Calculated properties

formula & space group & case & method & result \\
\hline
LaPt₂Ge(001) slab & #62 & slab thickness = 8.8 Å & PBEsol & surface energy γ 1.28 J/m^2 \\
TiCuAl₄ & #139 & substitutional Fe on the Cu site, substitution level 1/4 & PET-OMat-S (machine-learned potential) & substitution energy 0.05 eV \\